Computed values

When Br:CdSe in the wurtzite (P6₃mc) structure at [Br] = 4.9×10²⁰ cm⁻³, i.e. 2.78% of the Se sites (periodically repeated neutral impurities, r2SCAN+rVV10 lattice of the pure host) is calculated with r2SCAN (remark: the same calculation in HSE06 missed its lab check), the relative change in optical effective mass due to spin-orbit coupling for the undoped host with rigid bands at the same electron density is 0.0 %. When Zn$_{2}$SnO$_{4}$ (P$_{4122}$):Ce_Zn 12.5%, 3.1×10²¹ cm⁻³ (neutral charge state, periodic dopant images, 4 O nearest neighbours, cell held at the pristine r2SCAN lattice) is calculated with r2SCAN (remark: the same calculation in HSE06 missed its lab check), the relative change in optical effective mass due to spin-orbit coupling for the undoped host with rigid bands at the same electron density is 0.0 %. We ran r2SCAN on In2O3 (Ia-3) with Nb on 1.56% of the In sites (4.8×10²⁰ cm⁻³) (periodic array of neutral dopants, site beside 6 O, at the undoped r2SCAN lattice, site symmetry 2) (remark: the same calculation in HSE06 missed its lab check) and found that its relative change in optical effective mass due to spin-orbit coupling for the undoped host with rigid bands at the same electron density is 0.0 %. We ran r2SCAN on Sn-doped GaP (F-43m, 7.7×10²⁰ cm⁻³, 3.12% of Ga sites substituted) (host at its undoped r2SCAN lattice constants, with an ordered array of neutral impurities) (remark: the same calculation in HSE06 missed its lab check) and found that its relative change in optical effective mass due to spin-orbit coupling for the undoped host with rigid bands at the same electron density is 0.0 %.